First-principles data

crystal  symmetry  functional  lowest Γ-point phonon frequency excluding acoustic modes (imaginary reported as negative) [cm^-1]
ordered Ga0.75Al0.25Sb  P3m1  LDA  35.63